TlPF6 in R-3m by DFT (r2SCAN) -> lowest q = 0 optical phonon frequency ν_opt (minus sign if imaginary) -41.95 cm⁻¹, mean electronic dielectric constant ε∞ 2.224, static refractive index n(0) averaged over directions 1.491, optical anisotropy Δn (ne − no) 0.028
Heusler MnPd2In by PET-OMat-S (machine-learned potential) -> heat of formation -0.40 eV atom⁻¹
intermetallic Mg4NiRh in Cmmm by hybrid DFT (HSE06) -> V/N 16.9 Å³/atom
SbSeCl in P3m1 by HSE06+D3 -> V/N 28.5 Å³/atom